DFT results

Formula, Symmetry, Case, Theory, Remark, Result, measured
CaCu₄In, No. 216, -, BLYP, -, average volume per atom 16.9 A^3/atom, -
InAlB2P4, Pmm2, at 10 GPa, GGA-PBEsol, -, wavenumber of the lowest-lying optical phonon at the Brillouin zone centre (negative if imaginary) 68.33 cm⁻¹, -
Pt₃Sn₂S₂, No. 166, -, PET-OMat-S (machine-learned potential), -, ΔHf -0.38 eV atom⁻¹, -
TaRuRhAl, No. 119, -, optB88-vdW, doubtful: it includes the strain energy of another functional's geometry, ΔHf -0.69 eV atom⁻¹, -
RbLiZnSe₂, No. 119, -, MACE-MPA-0 (machine-learned potential), -, average volume per atom 25.6 A^3/atom, -
BaGa, No. 166, uniaxial strain ε = -3% along [11-20], GGA-PBEsol, without LO-TO splitting, highest phonon wavenumber at q = 0 (without LO–TO splitting) 229 cm⁻¹, -
chalcopyrite-type CuPN₂, -, -, r2SCAN-L, -, average volume per atom 9.6 A^3/atom, -
Mg₃Rh₂Ni, No. 65, -, r²SCAN, -, average volume per atom 14.4 A^3/atom, -
SrBaSeTe, R3m, -, PBEsol on HSE06 bands+SOC, -, isotropically averaged electron mobility μe at 300 K 48.72 cm² V⁻¹ s⁻¹; electron mobility perpendicular to the c axis at 300 K 48.90 cm² V⁻¹ s⁻¹; electron mobility along the c axis at 300 K 48.35 cm² V⁻¹ s⁻¹, -
CdAg₂TiS₄, No. 82, in the MgAg₂TiS₄ lattice, HSE06, -, calculated Eg^dir 2.540 eV, -
Ca₂Mn₄PbGe₃, No. 38, -, PBEsol+DMFT, -, max. long-lived d moment (PM state) 2.496 μ_B; maximum short-time (τ = 0) d-shell moment 2.962 μ_B, -
SrTiNb₂O₈, No. 12, -, HSE06, -, ΔHf -2.92 eV atom⁻¹, -
HfTiN, No. 156, -, r²SCAN, -, ΔHf -1.35 eV atom⁻¹, -
Al₄AsSb₃, No. 38, -, HSE06, -, calculated Eg 1.17 eV, -
Sc₄Se₃STe₂, No. 5, (010) in-plane biaxial strain of +1%, r²SCAN, -, calculated Eg 1.09 eV, -
sodium tellurate, No. 139, -, LDA, doubtful: it includes the strain energy of another functional's geometry, ΔHf -1.63 eV atom⁻¹, Na2TeO4 (phase not stated): formation enthalpy = -1270.7 kJ/mol (298 K)